Simulation summary

Calculations on the band of the Si-O stretch of O bonded to C and Si (mixed with the C-C stretch of CH3 bonded to C; one mode per cell) at the reacting site after the step O-H* + SiMe3(OEt) → O-SiMe2(OEt)* + CH4 on amorphous SiO2 surface with 4.1 OH groups per nm² (A_cell = 1.5 nm²) with r2SCAN+rVV10 (remark: not checked against measurements; one small patch, and a learned potential made the glass; the product may have lower forms) yield an integrated IR absorption intensity per cell, polarised along the surface normal of 3.3 km/mol.